First-principles data

compound; symmetry; functional; heat of formation [eV/atom]
Ba3NiTe4; Cmcm; DFT-r2SCAN; -1.61
Ti2CrGe; F-43m; DFT-r2SCAN; -0.34
Cr5Mn4FeH10; P4/m; DFT-r2SCAN; 0.01
VMoC; P31m; DFT-r2SCAN; -0.38
AgAuBr3; C2/m; r2SCAN+rVV10; -0.23
NiGeWO6; P3c1; r2SCAN+U; -1.70
ZnHfMoO6; Pnc2; DFT-r2SCAN; -2.50
NbAsS5; P-1; r2SCAN+rVV10; -0.58
NiPtGeO5; Pc; r2SCAN+U; -0.99
SrNbWTe5; P-1; DFT-r2SCAN; -0.67
CoInIrS4; Imma; r2SCAN+rVV10; -0.57
CoPt2Te4; P3m1; r2SCAN+rVV10; -0.35
La2Mg2Te5; Pm; r2SCAN+rVV10; -1.47
Ti7B10C2; R-3m; DFT-r2SCAN; -1.08
CaMoFe; Cmcm; DFT-r2SCAN; 0.15
Ni2Cu3Cd4Zn3; Amm2; r2SCAN+rVV10; -0.09